According to transition-state theory on optB88-vdW//r2SCAN+rVV10, the reaction HfCp(NMe2)3 → Hf(C5H5)(NMe2)2* + NMe2* (HfCp(NMe2)3 = (cyclopentadienyl)tris(dimethylamido)hafnium) at a full inhibitor layer of octylphosphonic acid (bound by OctPO3H2 → PC8H18O3* + ½ H2; 5.7 per nm²) on clean (0001) facet of Ru (1.57 nm² supercell, gas pressure 10 Pa) (remark: not checked against measurements; a surface atom is drawn up, over an unknown barrier; from a constrained structure, not a true saddle; the final products' energy is unknown; with estimated vibrations) has a log10 of the net rate per site in s⁻¹, ignoring competing reactions (150 °C) of -118.4, a log10 of the net rate per site in s⁻¹, ignoring competing reactions (250 °C) of -97.1 and a log10 of the net rate per site in s⁻¹, ignoring competing reactions (350 °C) of -82.6.

According to transition-state theory on r2SCAN+rVV10, the reaction Hf(NMe2)4 → HfC8H24N4(H)* (in which the surface's O-H bond parts, with what it took from the surface in brackets; Hf(NMe2)4 = tetrakis(dimethylamido)hafnium) at a full inhibitor layer of imidazole (bound by imidazole + OH* → C3H3N2* + H2O; 3.3 per nm²), less one molecule per cell, on a-HfO2 with an OH site density of 6.7 sites/nm² (1.19 nm² supercell, gas pressure 10 Pa) (remark: not checked against measurements; from a constrained structure, not a true saddle; one patch of a glass that a learned potential made; the product can fall back, so it assumes a further step that takes 1 s; with estimated vibrations) has a log10 of the net rate per site in s⁻¹, ignoring competing reactions (150 °C) of 2.5, a log10 of the net rate per site in s⁻¹, ignoring competing reactions (250 °C) of -1.9 and a log10 of the net rate per site in s⁻¹, ignoring competing reactions (350 °C) of -4.9.

According to transition-state theory on HSE06-D3(BJ)//r2SCAN+rVV10, the reaction Ru(tmm)(CO)3 → Ru(tmm)(CO)2* + CO (Ru(tmm)(CO)3 = tricarbonyl(trimethylenemethane)ruthenium) at a full inhibitor layer of (dimethylamino)trimethylsilane (bound by SiMe3(NMe2) → SiC3H9* + C2H6N*; 0.7 per nm²) on dried amorphous SiO2, with strained, exposed Si and 1.4 free OH per nm² (1.45 nm² cell, gas at 10 Pa) (remark: not checked against measurements; one patch of a glass that a learned potential made; the slab has a lower form; with estimated vibrations) has a log10 of the net rate per site in s⁻¹, ignoring competing reactions (150 °C) of -11.7, a log10 of the net rate per site in s⁻¹, ignoring competing reactions (250 °C) of -9.7 and a log10 of the net rate per site in s⁻¹, ignoring competing reactions (350 °C) of -8.3.

At the transition-state theory on r2SCAN+rVV10 level, the reaction NiCp2 → Ni(C5H5)* + C5H5* (NiCp2 = bis(cyclopentadienyl)nickel) at a full inhibitor layer of aniline (bound by aniline → C6H6N* + ½ H2; 4.5 per nm²), less one molecule per cell, on clean TiN(100) (1.78 nm² supercell, gas pressure 10 Pa) (remark: not checked against measurements; from a constrained structure, not a true saddle; the final products' energy is unknown; with estimated vibrations) shows a log10 of the net rate per site in s⁻¹, ignoring competing reactions (150 °C) of -36.8, a log10 of the net rate per site in s⁻¹, ignoring competing reactions (250 °C) of -29.7 and a log10 of the net rate per site in s⁻¹, ignoring competing reactions (350 °C) of -24.9.

At the transition-state theory on r2SCAN+rVV10 level, the reaction HfCl4 → HfCl3* + Cl* at a full inhibitor layer of aniline (bound by aniline → C6H6N* + ½ H2; 3.9 per nm²), less one molecule per cell, on Mo(110), with half a layer of O in threefold hollows (2×1) (1.82 nm² cell, gas at 10 Pa) (remark: not checked against measurements; from a constrained structure, not a true saddle; the product can fall back, so it assumes a further step that takes 1 s; the top may be a constrained point on the way into the layer; with estimated vibrations) shows a log10 of the net rate per site in s⁻¹, ignoring competing reactions (150 °C) of -0.2, a log10 of the net rate per site in s⁻¹, ignoring competing reactions (250 °C) of -2.4 and a log10 of the net rate per site in s⁻¹, ignoring competing reactions (350 °C) of -4.2.

According to transition-state theory on r2SCAN+rVV10, the reaction [C5H15N2Si]* + Hf(NMe2)4 → NMe2* + [C5H15N2Si]Hf(NMe2)3* (Hf(NMe2)4 = tetrakis(dimethylamido)hafnium) at a full inhibitor layer of tris(dimethylamino)(methyl)silane (bound by SiMe(NMe2)3 → SiC5H15N2* + C2H6N*; 1.3 per nm²) on clean (110) facet of W (1.48 nm² supercell, gas pressure 10 Pa) (remark: not checked against measurements; from a constrained structure, not a true saddle; the final products' energy is unknown; with estimated vibrations) has a log10 of the net rate per site in s⁻¹, ignoring competing reactions (150 °C) of -39.6, a log10 of the net rate per site in s⁻¹, ignoring competing reactions (250 °C) of -33.4 and a log10 of the net rate per site in s⁻¹, ignoring competing reactions (350 °C) of -29.1.

According to transition-state theory on rev-vdW-DF2//r2SCAN+rVV10, the reaction O-H* + WF6 → O-WF5* + HF at a full inhibitor layer of (dimethylamino)trimethylsilane (bound by SiMe3(NMe2) + H* → SiC3H9* + C2H7N; 2.7 per nm²) on a-Al2O3 with an OH site density of 7.2 sites/nm² (1.11 nm² supercell, gas pressure 10 Pa) (remark: not checked against measurements; one patch of a glass that a learned potential made; the slab has a lower form; with estimated vibrations) has a log10 of the net rate per site in s⁻¹, ignoring competing reactions (250 °C) of -13.6, a log10 of the net rate per site in s⁻¹, ignoring competing reactions (400 °C) of -10.7 and a log10 of the net rate per site in s⁻¹, ignoring competing reactions (550 °C) of -8.9.

According to transition-state theory on rev-vdW-DF2//r2SCAN+rVV10, the reaction Mo(PhEt)* + H2 → Mo(H2)* + PhEt on amorphous WO3 with 4.1 OH per nm² (a model of tungsten's native oxide), carrying the product of Mo(PhEt)2 → Mo(PhEt)* + PhEt (1.46 nm² supercell, gas pressure 10 Pa) (remark: not checked against measurements; a lower path may exist; from a constrained structure, not a true saddle; one patch of a glass that a learned potential made; the precursor's own reaction is doubtful; with estimated vibrations) has a log10 of the net rate per site in s⁻¹, ignoring competing reactions (150 °C) of -9.2, a log10 of the net rate per site in s⁻¹, ignoring competing reactions (250 °C) of -6.7, a log10 of the net rate per site in s⁻¹, ignoring competing reactions (350 °C) of -5.0 and a log10 of the net rate per site in s⁻¹, ignoring competing reactions (450 °C) of -3.7.

At the transition-state theory on HSE06-D3(BJ)//r2SCAN+rVV10 level, the reaction O-H* + Ru(tmm)(CO)3 → O-Ru(CO)3(tmm·H)* (Ru(tmm)(CO)3 = tricarbonyl(trimethylenemethane)ruthenium) at a full inhibitor layer of (dimethylamino)trimethylsilane (bound by SiMe3(NMe2) + H* → SiC3H9* + C2H7N; 3.3 per nm²), less one molecule per cell, on Si0.5Ge0.5(100) surface with each dimer's Si bearing OH and its Ge bearing H, on alternate sides of the dimer row (1.22 nm² supercell, gas pressure 10 Pa) (remark: not checked against measurements; one random arrangement of the alloy; the product can fall back, so it assumes a further step that takes 1 s; with estimated vibrations) shows a log10 of the net rate per site in s⁻¹, ignoring competing reactions (150 °C) of -15.0, a log10 of the net rate per site in s⁻¹, ignoring competing reactions (250 °C) of -14.9 and a log10 of the net rate per site in s⁻¹, ignoring competing reactions (350 °C) of -14.8.

According to transition-state theory on r2SCAN+rVV10, the reaction HfCl4 → HfCl3* + Cl* at a full inhibitor layer of isopropanol (bound by iPrOH → C3H7O* + ½ H2; 3.4 per nm²), less one molecule per cell, on clean (111) facet of Cu (1.48 nm² supercell, gas pressure 10 Pa) (remark: not checked against measurements; a lower path may exist; the product can fall back, so it assumes a further step that takes 1 s; with estimated vibrations) has a log10 of the net rate per site in s⁻¹, ignoring competing reactions (150 °C) of -1.3, a log10 of the net rate per site in s⁻¹, ignoring competing reactions (250 °C) of -3.2 and a log10 of the net rate per site in s⁻¹, ignoring competing reactions (350 °C) of -4.7.

According to transition-state theory on optB88-vdW//r2SCAN+rVV10, the reaction [C2H5O]* + Ru(tmm)(CO)3 → [C2H5O]Ru(tmm)(CO)2* + CO (Ru(tmm)(CO)3 = tricarbonyl(trimethylenemethane)ruthenium) at a full inhibitor layer of ethanol (bound by EtOH + OH* → C2H5O* + H2O; 5.7 per nm²) on w-CoO(0001) with a bridging OH density of 5.7 × 10¹⁴ cm⁻² (Co native oxide model) (1.40 nm² supercell, gas pressure 10 Pa) (remark: not checked against measurements; from a constrained structure, not a true saddle; the final products' energy is unknown; this method nearly closes the oxide's gap; with estimated vibrations) has a log10 of the net rate per site in s⁻¹, ignoring competing reactions (150 °C) of -49.0, a log10 of the net rate per site in s⁻¹, ignoring competing reactions (250 °C) of -39.7 and a log10 of the net rate per site in s⁻¹, ignoring competing reactions (350 °C) of -33.4.

According to transition-state theory on rev-vdW-DF2//r2SCAN+rVV10, the reaction Cl* + MoF6 → F* + MoF5Cl on Cl/NH-terminated β-Si3N4(0001) (6.0 Cl nm⁻², 6.0 NH nm⁻²) (1.50 nm² supercell, gas pressure 10 Pa) (remark: this method missed its lab check on sticking probabilities; with estimated vibrations) has a log10 of the net rate per site in s⁻¹, ignoring competing reactions (150 °C) of -19.9, a log10 of the net rate per site in s⁻¹, ignoring competing reactions (250 °C) of -16.2, a log10 of the net rate per site in s⁻¹, ignoring competing reactions (350 °C) of -13.6 and a log10 of the net rate per site in s⁻¹, ignoring competing reactions (450 °C) of -11.7.